Simulation summary

hydroxylated monoclinic HfO2(-111), with 2.3 terminal OH and 2.3 bridging OH per nm², surface O atom (bonded to 3 Hf, and to Zr of the adsorbate; 1.4 Å below the adsorbate-free surface's top heavy atom) beside the adsorbed product of the step O-H* + O-Zr(C5H5)(NMe2)2* → (O)2Zr(C5H5)(NMe2)* + HNMe2 (earlier: ZrCp(NMe2)3 binds at O-H and loses NMe2 as HNMe2), coverage 0.76 per nm²; r²SCAN+rVV10 (remark: the product may have lower forms); shortest bond length O-Hf: 2.09 Å; longest bond length O-Hf: 2.28 Å; bond length O-Zr (to the adsorbate): 2.61 Å